First-principles data

Crystal  Symmetry  Case  Theory  Remark  Result
N_3≡As configuration, As substituting for the dangling-bond Si, near the interface of Si3N4 on the polar Al0.25Ga0.75N faces  -  1.0 Å into the amorphous Si3N4 from interface 2, the N face, (000-1), of Al0.25Ga0.75N against Si3N4  HISS  one site in one model; shallow levels aren't counted; includes a wider rearrangement of the stack  stable charge state at the VBM of Al0.25Ga0.75N 1 e; stable charge state at the CBM of Al0.25Ga0.75N -2 e
hydroxylated (0001) surface of α-Al2O3 at a bridging OH coverage of 15.3 nm⁻²  -  band of the O-H stretch of hydrogen-bonded OH bonded to two Al and Ru (one mode per cell) at the reacting site after the step Ru(dmbd)(CO)3 → Ru(dmbd)(CO)2* + CO (dmbd = 2,3-dimethylbutadiene), 1.4 nm² cell  r2SCAN+rVV10  the product may have lower forms  mean length of the bonds involved in the stretch 0.982 angstrom; Cartesian IFC between the bonded atoms in the bond direction 40.6 eV/Å²; hydrogen-bonded H···O separation 2.04 angstrom
adsorbed SiH4 reacting with adsorbed Cl to give adsorbed SiH3 plus adsorbed HCl on the Si-terminated (111) surface of CoSi2 precovered with 9.9 Cl per nm²  -  1.12 nm² cell  optB88-vdW//rev-vdW-DF2  not checked against measurements; the surface itself rearranges; the layer rearranges into a lower form than its reference; an adsorbed state may be short-lived; the layer has a lower arrangement that the search missed; may include a further rebuilding of the surface  ΔE of reaction with adsorbates at infinite separation 0.89 eV
gas-phase dissociative ionization e⁻ + LaCp2(SiH3) → LaCp(SiH3)⁺ (rearranged) + Cp + 2 e⁻  -  -  B2GP-PLYP-D3(BJ)//ωB97X-D3(BJ)  not checked against measurements  reaction threshold energy from thermochemistry at 0 K 9.50 eV
3C-silicon carbide  -  interstitial cobalt, in the lowest form on its migration path  HSE06  not checked against measurements  elastic dipole P at charge +1, Fermi level at the valence band maximum, with Pij = P δij (positive for expansion of the host) 14.3 eV
SiHCl3* → SiCl3* + H* on the Ni-terminated (100) surface of δ-Ni2Si (b < a < c setting) with 2.9 PF3/nm² preadsorbed  -  1.05 nm² cell  harmonic transition-state theory on rev-vdW-DF2  this method missed its lab check on clean surfaces' barriers; the layer rearranges into a higher form than its reference, and a lower one may exist  log10 of the reverse rate constant in s⁻¹ at 300 °C, per site at unit coverages 8.3; log10(reaction probability per collision from the gas) at 300 °C, site blocking by the layer ignored 0.0
HfC  Fm-3m  Si migration by the vacancy mechanism, on Hf's site, paired with a vacancy of Hf  PBEsol on r2SCAN geometries  not checked against measurements; a lower path may be missing; activation energies built on it missed their lab check  migration barrier in all three dimensions 4.19 eV; peak energy of the highest impurity–vacancy exchange step, measured from the most strongly bound impurity–vacancy pair 1.89 eV
beta-gallium oxide  No. 12  substitutional magnesium impurity at the gallium site adjacent to a substitutional silicon impurity at the gallium site, charge 0, on the Ga site with 6 O at 1.94 to 2.07 Å and the Ga site with 4 O at 1.84 to 1.87 Å  r²SCAN  -  q_Bader(O) for one atom 2.8 Å from the defect center -1.50 e; q_Bader(O) for one atom 2.9 Å from the defect center -1.51 e; q_Bader(O) for one atom 3.1 Å from the defect center -1.35 e; q_Bader(O) for one atom 3.2 Å from the defect center -1.35 e; q_Bader(O) for one atom 3.6 Å from the defect center -1.35 e; q_Bader(Ga) for one atom 4.0 Å from the defect center 1.92 e
Si(OH)3-NHSiH3 + HF reaction in water (Si–N bond breaking, silicon nitride cluster model)  -  no further explicit waters, etchant at 1 mol/L, associative path  LC-ωPBE-D3(BJ)/SMD//B3LYP-D4  this method missed its lab check; ωB97M-V's Si-N barriers are far below those from measured etch rates  Gibbs free energy barrier at 25 °C (largest rise from the reactants or any preceding minimum) 49.3 kJ mol⁻¹; log10 of the Eyring rate constant per bond (s⁻¹) at 25 °C and 1 M etchant 4.2
Pca21 La:HfO2 (12.5% La on the cation sublattice, 3.12% compensating V_O on the O sublattice, dopants filling adjacent (001) cation planes in sequence)  -  stress-free, Hf28La4O62 cell, single domain, axis 1 the long one and 3 along the polarization as counted from fluorite  r²SCAN  not checked against measurements; the polar phase is strongly distorted  elastic constant C44 74 GPa; elastic constant C55 67 GPa; elastic constant C66 89 GPa
OOH adsorbed on Mo(110) already carrying 3.6 PF3 adsorbates per square nanometre  -  1.12 nm² cell  optB88-vdW//rev-vdW-DF2  the same calculation in rev-vdW-DF2 missed its lab check on clean surfaces; only a state on top of the layer, and a chemisorbed one may have been missed  formation energy referenced to gas-phase H2O and H2 4.61 eV
bare Rh(111)  -  ordered monolayer of the alkyne C10H18 (R-C≡CH → RCC* + ½ H2, R = octyl), 5.36 molecules per nm², 1 per cell  rev-vdW-DF2  this kind of calculation missed its lab check; such tilts were far too large  tilt angle of the tails relative to the surface normal 4 deg
α-cristobalite SiO2(101) with 4.9 single silanols per nm²  -  band of the antisymmetric C-H stretch of CH3 bonded to N (the higher in wavenumber of 2 such; 2 modes per cell) at the reacting site after the step O-Mo(NMe2)3* → O-MoH(NMe2)2* + MeN=CH2 (earlier: Mo(NMe2)4 binds at O-H and loses NMe2 as HNMe2), 1.6 nm² cell  PBEsol  not checked against measurements; the product may have lower forms; rough, from few k-points  total in-plane IR intensity per cell (both components added) 13 km/mol
bilayer of ZrSSe (Se-Zr-S from the bottom) on ZrSSe (S-Zr-Se from the bottom) sliding from AbC AcB to AbC BaC stacking  -  sites lettered from the bottom, anions in capitals  rev-vdW-DF2  not checked against measurements; sensitive to the choice of valence shells  layer-layer binding energy 19.02 meV/Å²; barrier to relative in-plane translation of the layers 14.00 meV per unit cell; interlayer slip barrier per unit interface area 1.173 meV/Å²; peak shear stress between the layers 276 MPa
wurtzite gallium nitride  No. 186  substitutional platinum impurity at the gallium site, charge -1, spin 1, about C3v symmetry, nucleus: N with 3 Ga at 1.90 to 1.91 Å and 1 Pt at 2.18 Å, 2.18 Å from the atom with the most spin, mean of 3 alike  r2SCAN on HSE06 geometries  -  CQ(¹⁴N) 0.63 MHz; N↑ − N↓ in the atom's Voronoi cell 0.197 electrons
NH-terminated TiN(111) with NH at every N site of the next layer  -  reaction N-H* + BCl3 → N-BCl2* + HCl (first ligand exchange), 0.93 nm² cell  transition-state theory on r2SCAN+rVV10  this method missed its lab check on barriers  base-10 logarithm of the per-site rate (s⁻¹, per free site) of barrier crossing from the gas at 1 Torr and 200 °C 2.3; base-10 logarithm of the per-site rate (s⁻¹, per free site) of barrier crossing from the gas at 1 Torr and 300 °C 2.2; base-10 logarithm of the per-site rate (s⁻¹, per free site) of barrier crossing from the gas at 1 Torr and 400 °C 2.2; log10 k_ads→TS (k in s⁻¹) at 100 °C 4.1; log10 k_ads→TS (k in s⁻¹) at 200 °C 6.0; log10 k_ads→TS (k in s⁻¹) at 300 °C 7.3